Computed values

Calculations on the Ga_{Nb} defect (12-fold site) in Nb5Te4 (#87) (1-in-25 replacement) with LDA (remark: doubtful: it includes the strain energy of another functional's geometry) yield a substitution energy of 2.37 eV.
With r2SCAN, we obtain for InGa3N3As (Cm) a lattice constant a of 12.72 Å, a lattice constant b of 3.511 Å, a lattice constant c of 5.995 Å, a density of 6.109 g/cm³, a mean distance to the nearest neighbour of 2.058 Å and a β of the conventional cell of 116.4 °.
Calculations on ordered Nb3Al0.5Ga0.5 (#200) with HISS yield a density of states within about 0.4 eV of the Fermi level of 0.903 states/eV per atom and an energy of mixing from Nb3Al and Nb3Ga in the Pm-3n structure of -6.048 meV/atom.
Calculations on the V_{Te}^{0} defect (site 3 of 7) in Cd6HgTe7 (#160) (relative to the pure elements, supercell of 42 atoms) with HSE06 yield a defect formation energy of 3.04 eV.
Calculations on the Si_{i}^{0} defect in ordered Ge3.5Si3.5C (#8) (32-atom host supercell) with HISS yield a theoretical gap between filled and empty levels of 0.148 eV.
Calculations on WMoSe3Te (Pmm2) with r²SCAN+D3(BJ) yield a lattice constant a of 3.359 Å, a lattice constant b of 13.39 Å and a lattice constant c of 5.810 Å.
With r²SCAN+SOC, we obtain for NbMo2Se2Te4 (#156) a density of states within about 0.4 eV of the Fermi level of 0.480 states/eV per atom.
Calculations on the (0001) surface of RuRh3 (#194) (8.6 Å slab) with HSE06 yield a theoretical band gap of 0.00 eV.
With HSE06, we obtain for the Ba_{Sr} defect in SrYGa4 (#119) (1-in-5 replacement) a density of states within about 0.4 eV of the Fermi level of 0.454 states/eV per atom.
With HSE06, we obtain for the Mn_{Ru} defect (site 2 of 2) in 6H-BaRuO3 (#194) (1-in-6 replacement) a largest spin moment on one atom of 2.800 μB.
Calculations on the (111) surface of Y6Al2C (#225) (22.1 Å slab) with r²SCAN+SOC yield a work function of 3.61 eV.
Calculations on V substituting for Sc (site 3 of 3) in B-type Sc2O3 (C2/m) (1 in 12) with r2SCAN yield a lattice constant a of 13.24 Å, a lattice constant b of 3.189 Å, a lattice constant c of 7.995 Å, a mean distance from the doped site to its 6 nearest neighbours of 2.053 Å and a change in volume per atom of -1.163 %.
With HSE06, we obtain for the (0001) surface of TiAu3Zn3 (#148) (12.0 Å slab) (remark: doubtful: it includes the strain energy of another functional's geometry) a surface energy of 1.40 J/m2.
With HISS, we obtain for Cs2Cd2SPo2 (#12) a theoretical smallest direct gap of 1.997 eV and a hole mass (harmonic mean over directions) of 0.453 m_e.
With BEEF-vdW, we obtain for Ca2MgNi2O6 (Amm2) (remark: doubtful: it includes the strain energy of another functional's geometry) an energy of mixing from Ca3Ni2O6 and Mg3Ni2O6 in the I4/mmm structure of 2.389 meV/atom.
Calculations on the (10-10) surface of YAlSi (#189) (18.1 Å slab) with PBEsol yield a work function of 3.19 eV.
With PBEsol, we obtain for LaBiPbSnO6 (R3) a mean electronic relative permittivity of 5.944 and a long-wavelength refractive index (mean over directions) of 2.438.
Calculations on Lu8CNO6 (Fm-3m) with PBEsol yield a longitudinal speed of sound in a polycrystal of 5.079 km/s, a transverse speed of sound in a polycrystal of 3.042 km/s and an elastic Debye temperature of 428.5 K.
Calculations on the Ga_{Co} defect in fluorite-type CoSi2 (#225) (1-in-8 replacement) with OFR2 yield a density of states within about 0.4 eV of the Fermi level of 0.237 states/eV per atom.
With r²SCAN+rVV10, we obtain for the Ag_{Pd} defect in PdAl2 (#225) (1-in-8 replacement) a density of states within about 0.4 eV of the Fermi level of 0.367 states/eV per atom.
With HSE06, we obtain for the Ga_{In} defect in AgInSSe (#24) (1-in-8 replacement) a lattice constant a of 5.952 Å, a lattice constant b of 6.082 Å, a lattice constant c of 11.52 Å, a mean distance from the doped site to its 4 nearest neighbours of 2.370 Å and a change in volume per atom of -1.528 %.
Calculations on the Ni_{Zn} defect (site 5 of 5) in ordered Cd0.375Zn0.625O (#156) (1-in-15 replacement) with r²SCAN+rVV10 (remark: doubtful: the run may have ended in a false, metastable or unconverged electronic or spin state) yield a substitution energy of 1.96 eV.
With PBEsol, we obtain for the C_{Ti}^{0} defect in TiNbCAs (#164) (relative to the pure elements, supercell of 32 atoms) a defect formation energy of 6.95 eV.
With MACE-MPA-0 (machine-learned potential), we obtain for the (110) surface of MgPtPdAl (#216) (8.7 Å slab) a surface energy of 1.05 J/m2.
Calculations on Sb substituting for Bi in Ga4As3Bi (P-43m) (1 in 4) with r2SCAN yield a lattice constant a of 5.825 Å, a mean distance from the doped site to its 4 nearest neighbours of 2.587 Å and a change in volume per atom of -0.788 %.
With r2SCAN, we obtain for Ca2Ag3Ga4Al (P-4m2) a lattice constant a of 4.184 Å and a lattice constant c of 11.57 Å.
With r²SCAN+SOC, we obtain for the (110) surface of Heusler VRu2Ga (8.4 Å slab) a work function of 4.67 eV.
Calculations on the (110) surface of Mo5Ir4Rh (#123) (7.7 Å slab) with HSE06 yield a theoretical band gap of 0.00 eV.
Calculations on Hf2ZrN4 (#63) with HSE06 yield a volume of 11.8 Å³/atom.
With r2SCAN, we obtain for the (11-20) surface of ordered AlP0.6As0.2Sb0.2 (#160) (8.0 Å slab) a theoretical band gap of 1.21 eV.
Calculations on the As_{Ga}^{0} defect (site 2 of 2) in In3Ga2Al2As7 (#1) (28-atom host supercell) with r2SCAN yield a mean outward shift of the defect site's first shell of neighbours of 0.130 Å and a largest shift of a host atom of 0.167 Å.
With r2SCAN, we obtain for the (001) surface of Mg2YNi (#63) (12.3 Å slab) a density of states within about 0.2 eV of the Fermi level of 0.521 states/eV per atom.